First-principles data

compound & system & method & remark & highest energy on the proposed pathway, relative to the vapour-phase reactant [eV] \\
\hline
reaction Ni(CH2CHCH2)(Cp)* → Ni(Cp)* + CH2CHCH2* on Ni/Si-terminated NiSi(111) precovered with 7.8 Ni per nm² & supercell area of 1.16 nm² & optB88-vdW//rev-vdW-DF2 & the same calculation in rev-vdW-DF2 missed its lab check on clean surfaces' barriers; the barrier may be far too high, as the top wasn't joined to the reactant; a lower path, on which other bonds change too, may exist; no saddle, as the path falls straight to the products & -3.39 \\
step O$_{3}$* → O$_{2}$* + O* on TMM-precovered Ru(10$\bar{1}$5) (2.2 TMM/nm²) & 1.35 nm² cell, tmm: trimethylenemethane & rev-vdW-DF2 & this method missed its lab check on clean surfaces' barriers; the layer has a lower arrangement that the search missed; the layer rearranges into a higher form than its reference, and a lower one may exist; the search may have missed a lower arrangement of the layer; the barrier may be far too high, as the top wasn't joined to the reactant; any barrier to entering the layer is left out; no saddle, as the path falls straight to the products; further bonds break past the saddle & -3.64 \\
SiH$_{4}$(ads) → SiH$_{3}$(ads) + H(ads) on Rh(211) at a Cl precoverage of 5.6 nm⁻² & supercell area of 1.07 nm² & rev-vdW-DF2 & this method missed its lab check on clean surfaces' barriers; any barrier to entering the layer is left out; no saddle, as the path falls straight to the products; the top lies below the separated reactants or products & -0.25 \\